Simulation summary

formula, system, functional, remark, result
an extra F atom in amorphous Ta50C25N25, "in one cell, at the most stable site, with nearby atoms Ta 2.12, Ta 2.16, Ta 2.52 Å away", r2SCAN meta-GGA, "a most stable site has a host atom moved to another place, and a lower one may have been missed; a learned potential made the glass", "frequency of the lowest of three localized F vibrations with the host held fixed 218 cm^-1; F local vibrational mode (LVM) frequency (middle of three, fixed host) 331 cm^-1; fluorine vibrational wavenumber in the fixed host (highest of three modes) 412 cm^-1"
bare (110)-oriented tungsten surface, "F atom (bonded to N; one of 3 alike) of intact adsorbed NF3, surface coverage 0.88 nm⁻²", r2SCAN on r2SCAN+rVV10 geometries, "at best metastable, as a reacted form is lower", "Bader charge on F in the ground state -0.30 e; QTAIM charge of F in the presence of the core hole, including the hole's charge 0.11 e; adsorbate Bader electron gain in the core-hole state (overstates charge transfer) 0.85; CLS_max − CLS_min for F 1s over like atoms (initial state) 0.08 eV"
gaseous VCp(OH), name: (cyclopentadienyl)(hydroxo)vanadium, ωB97X-D3(BJ), -, Hirshfeld charge q(V) 0.29 e; total Hirshfeld charge of the cyclopentadienyl group -0.06 e; Hirshfeld partial charge of the OH fragment -0.23 e; Hirshfeld spin on V 2.78; Cp spin population (Hirshfeld) 0.20; Hirshfeld ρs(OH ligand) 0.02
amorphous gallium zinc oxide with an atomic Ga:Zn ratio of 2:1, "Zn atom (bonded to 3 O and 1 H; to 4 O without the defect; 1.75 Å from the defect) at an O vacancy holding one H (charge -1; as H on metal; the missing O was bonded to 2 Ga and 1 Zn; nearest metals Ga at 1.6 Å, Zn at 1.8 Å, Ga at 3.1 Å, Zn at 3.4 Å and Ga at 3.5 Å)", r2SCAN meta-GGA, such values missed their lab check; a learned potential made the glass; metals trap two of the electrons, zinc-67 quadrupolar coupling C_Q 13.4 MHz; EFG asymmetry parameter η 0.31
bare Ru(0001), "one impact of a neutral 50 eV Ar atom, incident along the normal, on a line that passes 1.49 Å from Ru at the top and 1.54 Å from Ru at the top, slab at 0 K", r2SCAN molecular dynamics, "one trajectory, not a mean", "final kinetic energy of the remaining atoms after 639 fs 10.81 eV; potential energy change at the end of the simulation (639 fs) 9.66 eV; energy transferred to the surrounding solid, modelled by damping, over the full 639 fs trajectory 24.60 eV"
"aqueous conversion of [Sn(C2HO4)(H2O)3]⁺ (roughly square pyramidal, singlet, ligand bound by 2 carboxyl O, protonated at carboxyl O) to [Sn(C2HO4)(H2O)2]⁺ (seesaw, singlet, ligand bound by 2 carboxyl O, protonated at carboxyl O)", "balanced by liquid water; ligand, in any protonation state: oxalate", PBE0-D3(BJ)/SMD//B3LYP-D4 with no outer waters, not checked against measurements, standard-state Gibbs free energy change (25 °C) -4.9 kJ mol⁻¹
Cl2 on θ-TaN(0001) capped by one full layer of NH standing in for the next N layer, "undissociated, 1.12 molecules/nm²", r2SCAN+rVV10, "not checked against measurements; an idealized termination; at best metastable, as a reacted form is lower in r2SCAN+rVV10", "adsorption energy, defined as E(adsorbate/surface) − E(surface) − E(free adsorbate) -0.55 eV"
defect complex of C_O and H near the interface of amorphous Al2O3 on amorphous InGaZnO4, 3.5 Å from interface 2 on the amorphous InGaZnO4 side, HSE06 hybrid DFT, one site in one model; this method missed its lab check, "isotropic C-13 hyperfine coupling of the atom with the largest spin density, charge state +2 32.1 MHz"
periclase (MgO), "F_O–V_Mg complex, charge 0, spin 1/2, about C4v symmetry, nucleus: Mg with 6 O at 2.01 to 2.23 Å, 2.23 Å from the atom with the most spin", PBEsol on HSE06 geometries, "HSE06, which gave the structure, may spread the hole too far; the isotropic part lacks core polarization", isotropic HFCC of magnesium-25 2.75 MHz; ²⁵Mg axial hyperfine parameter b (A∥ = a + 2b) -0.50 MHz
bare (111)-oriented rhodium surface, "ordered monolayer of the phosphonic acid C2H7O3P (R-PO(OH)2 → RPO3H* + ½ H2, R = ethyl)", r2SCAN+rVV10 on rev-vdW-DF2 geometries, "not checked against measurements; a small difference, which magnifies errors", "reaction energy ΔEr per molecule inserted into the monolayer (from 3.22 to 4.02 molecules/nm², negative if downhill) -2.0 eV; reaction energy ΔEr per molecule inserted into the monolayer (from 4.02 to 4.60 molecules/nm², negative if downhill) -1.8 eV"
aqueous cleavage of the Ge-H bond of Ge(GeH3)3-H (a cluster model of germanium) by F⁻ with NH4⁺, "direct mechanism with no adduct intermediate, 3 additional explicit waters, preformed etchant complex at 1 mol/L", LC-ωPBE-D3(BJ)/SMD//B3LYP-D4, this method missed its lab check; the change with temperature is unreliable; ωB97M-V's barriers for Ge and SiGe are far above those from measured etch rates, log10 of the Eyring rate constant per bond (s⁻¹) at 80 °C and 1 M preassociated etchant -11.7
isomerization of cyclic C(CH)CHCHCHCH(ads) to CHCHCHCHCCH(ads) over Hf/N-terminated HfN (100), -, optB88-vdW//rev-vdW-DF2, the same calculation in rev-vdW-DF2 missed its lab check, Ea from the adsorbed reactant 1.42 eV